Computed values

Task: estimate the vdW-DF-C09 result for TaCo [R-3m, no. 166].
Answer: net spin moment 0.36 μB per atom

Task: estimate the LAK result for Sc3InO [Pm-3m, no. 221] (uniaxial strain ε = +0.5% along [111]).
Answer: calculated bandgap energy 0.00 eV